First-principles data

Task: estimate the r²SCAN result for B on Si's site next to In on Si's site in diamond cubic Si [Fd-3m] (charge -1, C3v symmetry).
Answer: B–Si separation averaged over 3 neighbours of the defect's boron atom (64-site supercell, single-k-point sampling) 2.044 Å and net μ_spin 1 μ_B